First-principles data

Compound  Space group  Theory  Re εr at 633 nm wavelength  ε2 at 633 nm
Ru2TaZr  P4/mmm  DFT-r2SCAN  12  19